DFT results

oxygen on a monolayer of Rh on Ir(111), after 4.9 L of O2 at 450 K
functional: kinetic Monte Carlo on BEEF-vdW (VASP, hop ceiling: 0.2)
oxygen coverage: 0.41 ML

oxygen on a monolayer of Mo on W(110), after 30 L of O2 at 200 K
functional: kinetic Monte Carlo on the mean of r²SCAN and BEEF-vdW
oxygen coverage: 0.98 ML

O_ads on Ni(111) (O2 dose 3 L, dosing temperature 300 K)
functional: kinetic Monte Carlo on the mean of r²SCAN and BEEF-vdW
remark: a bulk oxide is more stable
oxygen coverage: 0.29 ML